DFT results

Si on Ga's site with added H near the interface of Si3N4 on the polar faces of GaN, Ga-face GaN(0001)/Si₃N₄, interface no. 1, 5.9 Å on the GaN side by HISS (remark: one site in one model; the passivant doesn't stay bonded at the defect; not checked against measurements) => binding energy Eb referenced to an isolated H atom, positive for a bound state, with the defect charge unchanged at +1 -0.07 eV, binding energy with respect to free atomic hydrogen (positive if favorable) for a Fermi level at the GaN valence band edge 3.19 eV, H binding energy Eb (free-atom reference, positive if bound, EF at GaN midgap) 1.16 eV